With HSE06 (relaxed in HSE06), we obtain for interstitial H in amorphous In-Ga-Zn oxide (In:Ga:Zn = 2:1:1) (171-atom sample no. 3, Fermi level at the conduction band minimum, against ½H2) (remark: a learned potential made the glass; the activation energy is too high, to judge by measurements) an E_f + E_m (lowest formation energy, long-range migration barrier), q = +1 of 0.25 eV.

Calculations on O vacancy in amorphous In–Zn–O with a cation ratio In:Zn of 1:1 (average over samples, Fermi energy at the conduction band bottom, with respect to ½O2) with DD-PBE0 (remark: a learned potential made the glass; not checked against measurements) yield an E_f + E_m (lowest formation energy, long-range migration barrier), q = +2 of 3.37 eV.

Calculations on interstitial H in amorphous InGaZnO4 (cooled at 270 K/ps) (168-atom sample no. 5, Fermi level at the conduction band minimum, against ½H2) with HSE06 (remark: a learned potential made the glass; the activation energy is too high, to judge by measurements; the highest saddle's energy is only estimated) yield an E_f + E_m (lowest formation energy, long-range migration barrier), q = +1 of 0.11 eV.

With HSE06, we obtain for O vacancy in amorphous In–Zn–O with a cation ratio In:Zn of 1:5 (average over samples, Fermi energy at the conduction band bottom, with respect to ½O2) (remark: a learned potential made the glass; not checked against measurements) an E_f + E_m (lowest formation energy, long-range migration barrier), q = +2 of 3.15 eV.

Calculations on an O vacancy in amorphous In-Zn oxide (In:Zn = 5:1) (174-atom sample no. 1, Fermi level at the conduction band minimum, against ½O2) with HSE06 (remark: a learned potential made the glass; not checked against measurements) yield an E_f + E_m (lowest formation energy, long-range migration barrier), q = +2 of 2.35 eV.

Calculations on O vacancy in amorphous Ga–Zn–O with a cation ratio Ga:Zn of 1:1 (realization no. 3 of the 162-atom cell, electron chemical potential at the CBM, atomic reference ½O2) with DD-PBE0 (remark: a learned potential made the glass; not checked against measurements) yield an E_f + E_m (lowest formation energy, long-range migration barrier), q = +2 of 5.94 eV.

Calculations on a-In-Zn-O (In:Zn = 1:3) containing an H_i defect (realization no. 3 of the 153-atom cell, electron chemical potential at the CBM, atomic reference ½H2) with HISS (remark: a learned potential made the glass; the activation energy is too high, to judge by measurements) yield an E_f + E_m (lowest formation energy, long-range migration barrier), q = +1 of 0.14 eV.

With HISS, we obtain for O vacancy in amorphous In–Ga–O with a cation ratio In:Ga of 2:1 (realization no. 7 of the 180-atom cell, electron chemical potential at the CBM, atomic reference ½O2) (remark: a learned potential made the glass; not checked against measurements; corrected for the glass's own relaxation) an E_f + E_m (lowest formation energy, long-range migration barrier), q = +2 of 3.70 eV.

With HISS, we obtain for interstitial H in amorphous Ga-Zn oxide (Ga:Zn = 2:1) (168-atom sample no. 3, Fermi level at the conduction band minimum, against ½H2) (remark: a learned potential made the glass; the activation energy is too high, to judge by measurements) an E_f + E_m (lowest formation energy, long-range migration barrier), q = +1 of 1.36 eV.

With r²SCAN, we obtain for hydrogen interstitial defect in amorphous In-Ga-Zn oxide of metal composition In:Ga:Zn = 3:1:1 (realization no. 3 of the 168-atom cell, electron chemical potential at the CBM, atomic reference ½H2) (remark: a learned potential made the glass; the activation energy is too high, to judge by measurements; corrected for the glass's own relaxation) an E_f + E_m (lowest formation energy, long-range migration barrier), q = +1 of -0.14 eV.

With r²SCAN, we obtain for V_O in a-In-Ga-Zn-O (In:Ga:Zn = 1:3:6) (realization no. 2 of the 154-atom cell, electron chemical potential at the CBM, atomic reference ½O2) (remark: a learned potential made the glass; not checked against measurements; corrected for the glass's own relaxation) an E_f + E_m (lowest formation energy, long-range migration barrier), q = +2 of 3.90 eV.

With DD-PBE0, we obtain for hydrogen interstitial defect in amorphous In-Ga-Zn oxide of metal composition In:Ga:Zn = 4:1:1 (realization no. 4 of the 174-atom cell, electron chemical potential at the CBM, atomic reference ½H2) (remark: a learned potential made the glass; the activation energy is too high, to judge by measurements) an E_f + E_m (lowest formation energy, long-range migration barrier), q = +1 of 0.23 eV.